{"compound": "RbCaH2F", "space_group": "P4/mmm, tetragonal", "system": "uniaxial strain ε = +0.8% along [100]", "method": "DFT (PBEsol)", "E_strain [meV atom⁻¹]": 0.187, "uniaxial stress σ (positive in tension) [GPa]": 0.419}
{"compound": "Zn5S2SeTe2", "space_group": "Cm", "system": "-1% biaxial strain in the (001) plane", "method": "r2SCAN+rVV10", "E_strain [meV atom⁻¹]": 1.459, "average in-plane stress (tensile positive) [GPa]": -1.020}
{"compound": "Ga2Se2Te", "space_group": "I41md, tetragonal", "system": "uniaxial strain ε = -0.5% along [001]", "method": "AM05", "E_strain [meV atom⁻¹]": 0.119, "uniaxial stress σ (positive in tension) [GPa]": -0.177}
{"compound": "GaAl6P4As3", "space_group": "R3m, rhombohedral", "system": "under biaxial strain of +2% in the (11-20) plane, other dimensions fixed", "method": "DFT (r2SCAN)", "E_strain [meV atom⁻¹]": 10.53, "average in-plane stress (tensile positive) [GPa]": 3.767}
{"compound": "zinc-blende GaAs", "space_group": "F-43m", "system": "+6.75% shear strain between [001] and [110]", "method": "optPBE-vdW", "E_strain [meV atom⁻¹]": 16.62, "shearing stress (τ) [GPa]": 3.291}
{"compound": "MgNbVO2F8", "space_group": "Cm, monoclinic", "system": "uniaxial strain ε = +2.4% along [100]", "method": "BEEF-vdW", "E_strain [meV atom⁻¹]": 0.991, "uniaxial stress σ (positive in tension) [GPa]": 1.082}
{"compound": "ZrSn2S3Se3", "space_group": "P3m1, trigonal", "system": "+0.5% equibiaxial strain in (0001)", "method": "r2SCAN+D3(BJ)", "E_strain [meV atom⁻¹]": 0.570, "average in-plane stress (tensile positive) [GPa]": 0.736}
{"compound": "tetragonal perovskite strontium hafnate", "system": "+0.75% equibiaxial strain in (110)", "method": "DFT (PBEsol)", "E_strain [meV atom⁻¹]": 1.835, "average in-plane stress (tensile positive) [GPa]": 2.865}
{"compound": "chalcopyrite copper indium diselenide", "space_group": "I-42d, tetragonal", "system": "under biaxial strain of +2.4% in the (110) plane, other dimensions fixed", "method": "PET-OMat-S (machine-learned potential)", "E_strain [meV atom⁻¹]": 10.92, "average in-plane stress (tensile positive) [GPa]": 2.698}
{"compound": "WAs2", "space_group": "C2/m", "system": "-0.5% biaxial strain in the (001) plane", "method": "CHGNet 0.3.0 (machine-learned potential)", "E_strain [meV atom⁻¹]": 0.333, "average in-plane stress (tensile positive) [GPa]": -0.565}
{"compound": "Cs2Sn2Cl5I", "space_group": "Amm2, orthorhombic", "system": "+2% equibiaxial strain in (001)", "method": "DFT (PBEsol)", "E_strain [meV atom⁻¹]": 4.609, "average in-plane stress (tensile positive) [GPa]": 0.982}
{"compound": "Al3PAs2", "space_group": "P3m1, trigonal", "system": "+1.6% equibiaxial strain in (0001)", "method": "DFT (LDA)", "E_strain [meV atom⁻¹]": 5.840, "average in-plane stress (tensile positive) [GPa]": 2.660}
{"compound": "rock salt scandium monoselenide", "space_group": "Fm-3m, cubic", "system": "+0.75% equibiaxial strain in (110)", "method": "SevenNet-l3i5 (machine-learned potential)", "E_strain [meV atom⁻¹]": 0.784, "average in-plane stress (tensile positive) [GPa]": 0.807}
{"compound": "SiGeO4", "space_group": "P1, triclinic", "system": "+0.5% equibiaxial strain in (100)", "method": "rigid-ion Morse (force field)", "remark": "doubtful", "E_strain [meV atom⁻¹]": 0.293, "average in-plane stress (tensile positive) [GPa]": 0.712}
{"compound": "Hg4Se3Te", "space_group": "R3m, rhombohedral", "system": "+2.4% equibiaxial strain in (11-20)", "method": "Stillinger-Weber (force field)", "E_strain [meV atom⁻¹]": 7.510, "average in-plane stress (tensile positive) [GPa]": 1.671}
{"compound": "Ga2Al2P3Sb", "space_group": "R3m, rhombohedral", "system": "+6.75% shear, axes [0001] and [1-100]", "method": "DFT (r2SCAN)", "E_strain [meV atom⁻¹]": 13.42, "shearing stress (τ) [GPa]": 2.889}